DFT results

Within r2SCAN, tetragonal Ba12Zn12PdZrS28(110) surface [I4/m] (remark: may be polar) is found to have a surface energy of 0.60 J/m².